Calculated properties

compound & space group & case & theory & remark & typical Ta–Ta nearest-neighbor distance [Å] & typical nearest-neighbor distance from Ta to Si [Å] & typical Si–Si nearest-neighbor distance [Å] \\
\hline
TaSi$_2$ & P6$_2$22 & silicon atoms randomly occupying tantalum lattice sites, 12.2 defects per 100 lattice sites, i.e. 37% of the Ta sublattice & PBEsol & the lattice partly rebuilt itself on relaxing & 3.23 & 2.59 & 2.46 \\